Computed values

formula, case, theory, nuclear quadrupole coupling constant (NQCC) of gallium-69 [MHz], local spin population from Voronoi analysis [electrons]
wurtzite GaN, "Cd_{Ga}-In_{Ga} associate, charge 0, spin 1/2, about Cs symmetry, nucleus: Ga with 4 N at 1.93 to 1.95 Å, 1.94 Å from the atom with the most spin", r2SCAN on HSE06 geometries, 10.2, -0.006